DFT results

1. V_O near the SiO<sub>2</sub>/Si(110) interface, z = 0.6 Å into a-SiO<sub>2</sub> (z = 0 at interface 2), bonding neighbors: 2 Si: TASK (remark: one site in one model; one charge is only metastable; the same calculation in HSE06 missed its lab check) energy of the +1/0 charge transition level above the valence-band maximum of silicon -2.80 eV